HSE06 hybrid DFT predicts that orthorhombic WMn2AlB4 in Pmmm, #47 (remark: doubtful) has a B_0 of 119 GPa.
r2SCAN+D3(BJ) gives monoclinic C2H6Se6 in P2_1/c, #14 a hole effective mass m_h* harmonically averaged over directions of 2.013 mₑ.
M05-2X gives orthorhombic thallium fluoride in Pbcm, #57 a theoretical smallest direct gap of 6.335 eV.
HSE06 hybrid DFT gives tetragonal FeIr4Al3 in P4/mmm, #123 a transverse acoustic velocity v_T in polycrystalline form of 2.901 km s⁻¹ and a Debye temperature from elastic constants of 406.1 K.
r2SCAN meta-GGA predicts that trigonal CaMgCo2Si2 in P-3m1, #164 (at 9 GPa) has a theoretical electronic band gap of 0.00 eV.
DFT-LDA predicts that tetragonal Ti4Mn3Pd in P4/mmm, #123 has a theoretical electronic band gap of 0.00 eV.
r2SCAN meta-GGA gives Ag2HgSnSe4 in Pmn21 (+2% uniaxial strain along [001], other dimensions held) an energy difference ΔE with respect to the unstrained lattice of 2.743 meV/atom and a uniaxial stress (tension positive) of 1.585 GPa.
DFT (PBEsol) gives Ca5PdAu4 in P4/mmm a softest optical mode frequency at q = 0 (negative if unstable) of 31.32 cm⁻¹.
G0W0+BSE gives Cs2SnF6 in Fm-3m a lowest direct exciton binding energy of 2.927 eV, an E_X (lowest bright state) of 8.413 eV and a RI at 589 nm (incl. excitons) of 1.438.
r2SCAN meta-GGA gives orthorhombic Pt6Cu2Zn in Fmmm, #69 an average DOS within approximately ±0.2 eV of the Fermi level of 0.834 states/eV per atom, a G_H of 72.18 GPa, an aggregate Young's modulus Y (VRH) of 196.0 GPa, a ν_VRH of 0.358, a longitudinal sound velocity v_l (polycrystalline) of 4.291 km s⁻¹ and a transverse acoustic velocity v_T in polycrystalline form of 2.020 km s⁻¹.
DFT (PBEsol) gives orthorhombic Fe2IrZn in Cmmm, #65 (spins parallel) a magnetization M of 1.22 μB/atom.
HSE06+D3(BJ) gives monoclinic C3H6O in P2_1/c, #14 (at 1.5 GPa) an average electron effective mass of 2.73 mₑ.
r2SCAN meta-GGA predicts that monoclinic Ti4Si3Ge in P2/m, #10 (+1.5% uniaxial strain along [100]) has an atomic volume of 15.0 A^3/atom.
DFT (PBEsol) gives monoclinic Ba3Sr2CaO6 in C2, #5 an atomic volume of 18.2 A^3/atom.
HSE06 hybrid DFT gives orthorhombic Nb2NiPt in Pmm2, #25 (at 2 GPa) an average DOS within approximately ±0.2 eV of the Fermi level of 0.724 states/eV per atom and a Fermi-surface average of v_F of 4.079 10⁵ m/s.
HSE06 hybrid DFT gives PbCd4Se5 in Imm2 (-1.5% uniaxial strain along [001]) a maximum distance from Se to its first-shell neighbors of 2.989 Å and an average transverse strain of 0.650 %.
GAM gives orthorhombic Co6Ag2FeNi in Amm2, #38 an average DOS within approximately ±0.2 eV of the Fermi level of 0.896 states/eV per atom, a spin polarization near the Fermi level of -68.90 % and a max. atomic spin moment m_s of 2.903 μB.
HSE06 hybrid DFT predicts that cubic yttrium hexaboride in Pm-3m, #221 (+2% uniaxial strain along [111]) has a theoretical electronic band gap of 0.00 eV.
DFT (PBEsol) predicts that cubic Cr7Ge in Pm-3, #200 (-1% biaxial strain in the (111) plane) has an average DOS within approximately ±0.2 eV of the Fermi level of 0.931 states/eV per atom, an energy difference ΔE with respect to the unstrained lattice of 2.716 meV/atom and an avg. in-plane stress (+ = tension) of -3.798 GPa.
BLYP predicts that tetragonal TaCrW in P-4m2, #115 (remark: doubtful: it includes the strain energy of another functional's geometry) has a formation energy from the elements of 0.05 eV per atom.
DFT (PBEsol) predicts that tetragonal TaCo8 in I4/mmm, #139 (spins ferromagnetic) has a magnetization M of 1.09 μB/atom.
HSE06+D3(BJ) gives monoclinic Hf2VS2Se4 in Cm, #8 (+1% biaxial strain in the (001) plane) a magnetization M of 0.11 μB/atom.
DFT-LDA gives cubic Ca2ZnSn in Fm-3m, #225 (on the lattice of Ca2HgSn) (remark: doubtful: so small a gap may close between the k-points) an onset of the high-absorption region (α ≥ 10/μm) of 0.237 eV, a 589 nm reflectivity of 55.14 %, a 589 nm refractive index of 2.876, an optical constant k at λ = 589 nm of 3.259, a 193 nm refractive index of 0.827 and an optical constant k at λ = 193 nm of 1.440.
DFT (PBEsol) predicts that tetragonal Ba3Tb2O5Cl2 in I4/mmm, #139 (remark: without LO-TO splitting) has a top zone-centre optical mode of 643 cm⁻¹.